Calculated properties

[r2SCAN] V3LiS4 (space group P-3m1): E_form = -1.3 eV per atom
[r²SCAN+rVV10] Pd5Cl14 (space group C2/m): E_form = -0.6 eV per atom
[HSE06] NbSm6Na9O16 (space group P-42m): E_form = -2.6 eV per atom
[r²SCAN+rVV10] Rb3CsO2 (space group P-4m2): E_form = -1.1 eV per atom
[r²SCAN+D4] Ge5Sb2Te5 (space group Pm): E_form = 0.0 eV per atom
[r2SCAN] β-Mg2SiO4: E_form = -3.0 eV per atom [lab value: formation enthalpy = -2139 kJ/mol (wadsleyite, 298 K)]
[r2SCAN] GaIrLi2 (space group R-3m): E_form = -0.4 eV per atom
[r2SCAN] PbCdNa2 (space group F-43m): E_form = -0.2 eV per atom
[r2SCAN] FeCoBi2O6 (space group P4mm): E_form = -1.4 eV per atom
[r2SCAN] Cu2TlO2 (space group Imma): E_form = -0.7 eV per atom
[r2SCAN] ZnNaH3 (space group Pbcm): E_form = -0.1 eV per atom
[PBE] Be2B (space group P-62m): E_form = 0.2 eV per atom [lab value: Be2B (Fm-3m): formation enthalpy = -16.7 kcal/mol (298 K)]